* Ni6Ge2P (P-62m), (10-10) surface, 5.3 Å film: PBEsol electronic density of states near the Fermi level (within about 0.2 eV) 0.568 states/eV per atom
* delta′-NbN (P63/mmc), (10-10) surface, 10.3 Å film: PW91 electronic density of states near the Fermi level (within about 0.2 eV) 0.520 states/eV per atom